gaseous Mo(Me-amd)⁻, septet, anion of: (N,N'-dimethylacetamidinato)molybdenum; ωB97M-V//ωB97X-D3(BJ) (remark: the triplet is spin-contaminated, so the true gap may differ much; a ground state's spin is unsure); electronic energy of the triplet relative to the septet 0.71 eV